First-principles data

crystal & symmetry & system & theory & result \\
\hline
monoclinic La$_2$AuP$_2$O & C2/m & - & PBEsol & formation energy -1.80 eV/atom \\
orthorhombic PbCdSnTe$_3$ & Imm2 & (010) face, 6.3 Å thick film & r2SCAN & mean distance to the nearest neighbour 2.924 Å; distance between the film's outermost nuclei 4.037 Å; shortest distance between two atoms 2.878 Å \\